First-principles data

Within r2SCAN+D3(BJ), the hexagonal HfTiPd4Al2(11-20) surface [P-6m2, no. 187] (4.2-Å-thick slab) is found to have a surface energy per unit area of 2.1 J m⁻².
rhombohedral K4PdAs2 [R-3m, no. 166] was studied in PET-OMAD-S (machine-learned potential), where its formation enthalpy equals -0.3 eV/atom.